{"compound": "(001) orthorhombic ZrTi2N3 surface", "space_group": "Immm", "system": "9.3 Å film", "method": "GGA-PBEsol", "N(E) within ~0.2 eV of E_F [states/eV per atom]": 0.360}
{"compound": "(001) rocksalt indium(III) nitride surface", "system": "4.7 Å film", "method": "LDA (VWN)", "N(E) within ~0.2 eV of E_F [states/eV per atom]": 0.148}
{"compound": "(100) ε-Ag3Sn surface", "space_group": "Pmmn", "system": "9.6 Å film", "method": "r2SCAN+rVV10", "N(E) within ~0.2 eV of E_F [states/eV per atom]": 0.266}
{"compound": "(001) orthorhombic TaW2Si6 surface", "space_group": "Fmmm", "system": "20.7 Å film", "method": "GGA-PBE", "N(E) within ~0.2 eV of E_F [states/eV per atom]": 0.379}